Simulation summary

Calculations on Mo((CH3)3CNH2)((CH3)3CN)(NH) adsorbed on Mo/N-terminated β-Mo2N(001) with rev-vdW-DF2 yield a shortest Mo(adsorbate)–Mo(surface) bond length of 2.48 Å, a shortest N-Mo distance (adsorbate N, surface Mo) of 2.03 Å, a largest C-C bond length inside the adsorbate of 1.54 Å, a longest molybdenum-nitrogen bond length in the adsorbate of 2.25 Å and a longest carbon-nitrogen bond length in the adsorbate of 1.51 Å.

Calculations on MoO2I2 on Mo(321) with 5.4 preadsorbed Al atoms per nm² (1.11 nm² surface supercell) with rev-vdW-DF2 (remark: it may split as it lands) yield a shortest Mo(adsorbate)–Mo(surface) bond length of 2.57 Å, a shortest Mo-Al distance (adsorbate Mo, surface Al) of 2.78 Å, a shortest I-Mo distance (adsorbate I, surface Mo) of 2.82 Å, a shortest O-Al distance (adsorbate O, surface Al) of 1.83 Å, a shortest O-Mo distance (adsorbate O, surface Mo) of 2.40 Å and a longest molybdenum-iodine bond length in the adsorbate of 2.84 Å.

Calculations on Mo(N(CH3)2)3/Mo3Si(110) (Si-terminated) with rev-vdW-DF2 yield a shortest Mo(adsorbate)–Mo(surface) bond length of 2.42 Å, a shortest Mo-Si distance (adsorbate Mo, surface Si) of 2.52 Å, a shortest N-Mo distance (adsorbate N, surface Mo) of 2.27 Å, a longest molybdenum-nitrogen bond length in the adsorbate of 2.16 Å and a longest carbon-nitrogen bond length in the adsorbate of 1.48 Å.

Calculations on MoO adsorbed on Si-terminated hexagonal MoSi2(10-11) with rev-vdW-DF2 yield a shortest Mo(adsorbate)–Mo(surface) bond length of 2.36 Å, a shortest Mo-Si distance (adsorbate Mo, surface Si) of 2.42 Å, a shortest O-Si distance (adsorbate O, surface Si) of 1.70 Å, a shortest O-Mo distance (adsorbate O, surface Mo) of 2.21 Å and a Mo-O bond length of the adsorbed species of 2.06 Å.